Calculated properties

We ran HSE06 on La5GaSe4 [I4/m] and found that its density of states within about 0.2 eV of the Fermi level is 0.343 states/eV per atom.

When Li₃PdGa₂Al₃ [P6̄2m] is calculated with optB88-vdW, the calculated band gap is 0.00 eV.

We ran r2SCAN on the Rh_Cu defect in stannite-type Cu₂ZnGeS₄ (1 of 8 replaced) and found that its net spin moment of the cell is 2.002 μB and its largest spin moment on one atom is 1.178 μB.

We ran PBEsol on the neutral Hᵢ defect in TaNbN [P3̄m1] (calculated in a cell of 24 atoms) and found that its density of states within about 0.4 eV of the Fermi level is 0.402 states/eV per atom.

We ran r2SCAN on the Sb_Bi defect in La₅Cu₂Bi [I4/mcm] (1 of 4 replaced) and found that its density of states within about 0.4 eV of the Fermi level is 1.118 states/eV per atom.

When Cs₂TiF₄Cl₂(0 1 0) surface [C2/m] (6.9 Å thin film) is calculated with HISS+SOC, the electron affinity is 2.87 eV.

When the neutral Va_V defect in TiV₂MoO₁₀ [P4] (calculated in a cell of 28 atoms) is calculated with r2SCAN, the net spin moment of the cell is 1 μB.

When Hf₄C₂AsSe [P6̄m2] is calculated with HSE06 (remark: doubtful: it includes the strain energy of another functional's geometry), the formation energy is -1.21 eV per atom.